Calculated properties

Ag<sub>2</sub>In<sub>3</sub> intermetallic (C2/m, monoclinic), (100) face, 9.0 Å thick
functional: DFT (PBEsol)
vacuum work function: 4.23 eV

CaHgSn intermetallic (P6<sub>3</sub>mc, hexagonal), (10-10) face, 4.2 Å thick
functional: hybrid DFT (HSE06)
vacuum work function: 3.56 eV

VSe2, I substituting for Se in a sheet, 12.5% I
functional: PBEsol+SOC
remark: doubtful
vacuum work function: 4.95 eV

tantalum titanium silicide TaTi<sub>2</sub>Si<sub>3</sub> (P2/m, monoclinic), (100) face, 8.4 Å thick
functional: DFT (PBEsol)
vacuum work function: 3.69 eV

VNi<sub>2</sub>Ga intermetallic (I4/mmm, tetragonal), (100) face, 3.9 Å thick
functional: DFT (PBEsol)
vacuum work function: 4.78 eV

Rh<sub>4</sub>NiZn intermetallic, (100)-oriented slab, about 13 Å thick, orientation given in the ordered crystal's axes, with cobalt in place of the outermost nickel
functional: DFT (PBEsol)
vacuum work function: 5.16 eV

Fe5Si (P-3m1), (11-20) surface, 3.9 Å film
functional: HSE12s
remark: doubtful
vacuum work function: 4.47 eV

Ti5Co7 (P-3m1), (10-10) surface, 12.4 Å film
functional: DFT (PBEsol)
vacuum work function: 4.20 eV

BaMgIn<sub>3</sub> intermetallic (I-4m2, tetragonal), (100) face, 4.8 Å thick
functional: vdW-DF-C09
vacuum work function: 2.79 eV

calcium rhodium indium germanide Ca<sub>3</sub>RhIn<sub>3</sub>Ge<sub>2</sub> (P-62m, hexagonal), (10-10) face, 19.0 Å thick
functional: r2SCAN+D3(BJ)
vacuum work function: 3.20 eV

RuIr<sub>3</sub> intermetallic (Pm-3m, cubic), (111) face, 11.0 Å thick
functional: hybrid DFT (HSE06)
vacuum work function: 5.34 eV

Hf<sub>3</sub>IrAu<sub>2</sub>Al<sub>3</sub> intermetallic (P-62m, hexagonal), (10-10) face, 17.3 Å thick
functional: DFT (LDA)
vacuum work function: 3.58 eV

NbCrS5 (P21/m), sheet, 1 layer
functional: HISS
remark: doubtful: the differences between the cells may be largely numerical noise or rounding
vacuum work function: 5.66 eV

Ca4Pd2N (I4/mmm), (100) surface, 4.7 Å film
functional: HSE03
vacuum work function: 2.65 eV

Hf2CrIn (P4/mmm), (110) surface, 4.6 Å film
functional: DFT (PBEsol)
remark: doubtful: the cells may be in different spin or electronic states, so their differences needn't come from the stated change
vacuum work function: 4.20 eV

titanium tungsten silicide TiWSi (Pnma, orthorhombic), (100) face, 10.0 Å thick
functional: DFT (PBEsol)
vacuum work function: 3.45 eV

manganese iron sulfide MnFeS<sub>3</sub> (P2<sub>1</sub>/m, monoclinic), (010) face, 9.7 Å thick
functional: DFT (PBEsol)
remark: doubtful
vacuum work function: 5.36 eV

Cu<sub>2</sub>InSn intermetallic (Pmmn, orthorhombic), (001) face, 21.3 Å thick
functional: DFT (LDA)
vacuum work function: 4.21 eV

nickel germanide Ni<sub>5</sub>Ge (Cmmm, orthorhombic), (100) face, 10.6 Å thick
functional: DFT (PBEsol)
vacuum work function: 4.98 eV

Mo, (001) film, about 8 Å thick, with Nb for the outermost Mo
functional: DFT (PBEsol)
vacuum work function: 3.91 eV

AuCuSn3 (P-1), (010) surface, 13.8 Å film
functional: HSEsol
vacuum work function: 4.38 eV

PtBi<sub>2</sub> (platinum dibismuthide) (Pnnm, orthorhombic), (110) face, 8.6 Å thick
functional: vdW-DF-cx
vacuum work function: 4.14 eV

Pd<sub>3</sub>AuZn<sub>4</sub> intermetallic (P4/mmm, tetragonal), (110) face, 4.1 Å thick
functional: hybrid DFT (HSE06)
remark: doubtful
vacuum work function: 4.48 eV

Y<sub>2</sub>CuAl<sub>3</sub> intermetallic (P3m1, trigonal), (11-20) face, 4.4 Å thick
functional: DFT (r2SCAN)
vacuum work function: 3.52 eV